Computed values

compound & symmetry & system & method & remark & result \\
\hline
Ga$_{3}$Al$_{3}$Sb$_{2}$PAs$_{3}$ & Cm & (010) surface, slab thickness = 12.3 Å & hybrid DFT (HSE06) & - & specific surface energy 0.63 J m⁻² \\
Mg2ScZn & F-43m & neutral Mg vacancy (next to 4 Mg and 4 Sc), 32-atom cell, from the pure elements & DFT (LDA) & doubtful: it includes the strain energy of another functional's geometry & E$_{f}$ 0.35 eV \\
Ca$_{4}$LaB$_{3}$O$_{10}$ & Cm & Cl$_\text{O}$ (site 2 of 6), sublattice concentration 1/20 & DFT (r2SCAN) & - & cell spin magnetic moment 1 Bohr magnetons; largest local magnetic moment (spin contribution) 0.118 Bohr magnetons \\
rhombohedral barium bismuth oxide & - & - & DFT (LDA) & - & calculated highest occupied to lowest unoccupied eigenvalue gap 0.197 eV \\
SrNiGa$_{3}$ & I4mm & (100) surface, slab thickness = 8.5 Å & HSE12s & - & WF 3.72 eV \\
Y$_{2}$Ni$_{4}$AuAs$_{3}$ & P$\bar{4}$m2 & neutral Y$_\text{Ni}$ (site 1 of 3), 30-atom simulation cell & DFT (r2SCAN) & - & average nearest-neighbor outward relaxation at the defect site 0.263 Å; largest host-atom relaxation distance 0.265 Å \\
In6N3PAs2 & P3m1 & - & DFT-PBEsol & - & DOS within ~0.4 eV of E$_{F}$ 0.146 states/eV per atom \\
Ta3B2 & P4/mbm & In substituting for Ta (12-fold site), 1 in 18 & OFR2 & doubtful: it includes the strain energy of another functional's geometry & energy of substitution 2.38 eV \\
Sc3Bi2Te & C2/c & - & DFT (r2SCAN) & - & DOS within ~0.4 eV of E$_{F}$ 0.501 states/eV per atom \\
Zr$_{5}$GeSb$_{3}$ & P6$_{3}$/mcm & Si$_\text{Sb}$, sublattice concentration 1/12 & DFT (r2SCAN) & - & DOS within ~0.4 eV of E$_{F}$ 0.437 states/eV per atom \\
MgRuCoSi & F$\bar{4}$3m & (110) surface, slab thickness = 12.3 Å & vdW-DF-cx & - & DOS within ~0.2 eV of E$_{F}$ 0.873 states/eV per atom \\
Zr3NbBi & C2/m & (100) surface, 10.9 Å film & DFT (r2SCAN) & - & average nearest-neighbour interatomic distance 2.935 Å; height difference between the highest and lowest nuclei in the film 10.25 Å; shortest interatomic contact 2.756 Å \\
HfTi$_{3}$Cr$_{3}$N$_{7}$ & R3m & - & DFT (r2SCAN) & doubtful: it includes the strain energy of another functional's geometry & ΔE$_{f}$ -1.43 eV per atom \\
β-strontium carbodiimide & R$\bar{3}$m & (10$\bar{1}$0) surface, slab thickness = 6.8 Å & DFT-PBEsol & - & conduction band minimum below the vacuum level 3.09 eV \\
silver(I) sulfite & P2$_{1}$/c & (001) surface, slab thickness = 9.4 Å & WC & doubtful: it includes the strain energy of another functional's geometry & specific surface energy 0.34 J m⁻² \\
Sc3Pt3CuGe2 & P-62m & (10-10) surface, 17.0 Å film & hybrid DFT (HSE06) & - & DOS within ~0.2 eV of E$_{F}$ 0.385 states/eV per atom \\
Y2RhNiAl & Imm2 & (100) surface, 8.2 Å film & hybrid DFT (HSE06) & - & WF 3.47 eV \\
orthorhombic perovskite zinc metagermanate & - & Se$_\text{Zn}$, sublattice concentration 1/8 & r²SCAN0 & - & calculated highest occupied to lowest unoccupied eigenvalue gap 2.833 eV \\
Li$_{2}$CaBr$_{4}$ & C2/m & - & DFT-PBEsol & - & lowest zone-centre optic mode frequency (negative when imaginary) 41.37 cm^-1 \\
MgRuNiAl & F-43m & (110) surface, 4.2 Å film & SevenNet-l3i5 (machine-learned potential) & - & specific surface energy 1.41 J m⁻² \\
PdPtNi3GeSi3 & Pm & - & PET-OMat-S (machine-learned potential) & - & incompressibility 159 GPa \\
GeSi$_{3}$C & Cm & neutral V$_\text{Ge}$ (next to 3 C and 1 Si), 40-atom simulation cell & DFT (r2SCAN) & - & DOS within ~0.4 eV of E$_{F}$ 0.161 states/eV per atom \\
NiAgRuCu$_{2}$Al$_{5}$ & Cm & - & DFT (r2SCAN) & - & mean nearest-neighbour (NN) distance of silver for a coordination number of 10 2.725 Å; mean nearest-neighbour (NN) distance of ruthenium for a coordination number of 10 2.616 Å \\
TaMo$_{4}$CN$_{4}$ & P3m1 & neutral Ta$_\text{Mo}$ (site 1 of 4), 40-atom simulation cell & WC & - & DOS within ~0.4 eV of E$_{F}$ 0.382 states/eV per atom \\
Zr2NiSi3 & Fmmm & neutral Si vacancy (site 2 of 2), 24-atom cell & DFT (LDA) & - & DOS within ~0.4 eV of E$_{F}$ 0.458 states/eV per atom \\
Cs$_{2}$PtH$_{4}$ & P4$_{2}$/mnm & neutral V$_\text{H}$ (site 2 of 2), 28-atom supercell, referenced to the pure elements & hybrid DFT (HSE06) & doubtful: it includes the strain energy of another functional's geometry & E$_{f}$ 1.49 eV \\
SnTe2 & P63mc & Sb substituting for Te (site 1 of 2), 1 in 16 & hybrid DFT (HSE06) & - & DOS within ~0.4 eV of E$_{F}$ 0.388 states/eV per atom \\
Rh$_{5}$AgIn$_{4}$ & P4/mmm & (101) surface, slab thickness = 9.4 Å & DFT (r2SCAN) & - & calculated electronic band gap 0.00 eV \\
TiMoSi$_{3}$C$_{5}$ & P3m1 & Bi$_\text{Ti}$, sublattice concentration 1/4 & SG4 & - & DOS within ~0.4 eV of E$_{F}$ 0.303 states/eV per atom \\
Rb2TiF5 & Immm & (010) surface, 15.8 Å film & DFT (r2SCAN) & - & net magnetic moment μ 0.12 Bohr magnetons per atom \\
AgCuGa$_{4}$ & P4/mmm & - & MACE-MPA-0 (machine-learned potential) & - & average volume per atom 18.4 Å³ per atom \\
NbRu$_{3}$Ni$_{2}$Al$_{4}$ & Amm2 & neutral V$_\text{Al}$ (next to 6 Al, 2 Ni and 6 Ru), 40-atom simulation cell & DFT (r2SCAN) & - & average nearest-neighbor outward relaxation at the defect site -0.013 Å; largest host-atom relaxation distance 0.062 Å \\